First-principles data

| compound | symmetry | case | method | remark | quadrupolar coupling constant CQ of ¹¹⁵In [MHz] | spin density integrated over the atom's Voronoi cell [electrons] |
|---|---|---|---|---|---|---|
| bixbyite In₂O₃ | - | V(O) center, charge +1, spin 1/2, about C1 symmetry, nucleus: In with 5 O at 2.11 to 2.16 Å, 4.06 Å from the atom with the most spin | DD-PBE0 on HSE06 geometries | probably depends on the cell's size | 225 | 0.092 |
| InGaZnO4 | P2/m | Sb on Ga's site, Ga and Zn ordered in rows, charge +1, spin 1/2, about Cs symmetry, nucleus: In with 6 O at 2.15 to 2.27 Å, 3.78 Å from the atom with the most spin | DD-PBE0 on HSE06 geometries | this charge is never the stable one | 210 | 0.004 |